Simulation summary

- PdBa2 in Pnnm: r2SCAN electric field gradient (EFG) Vzz at barium nuclei 4.58 ×10²¹ V/m², (Vxx − Vyy)/Vzz at the Ba site 0.66, absolute value of eQV_zz/h at the barium nucleus 26.1 MHz, Ba NQR frequency ν_NQR (highest line) 14.0 MHz, electric field gradient (EFG) Vzz at palladium nuclei -2.27 ×10²¹ V/m², (Vxx − Vyy)/Vzz at the Pd site 0.97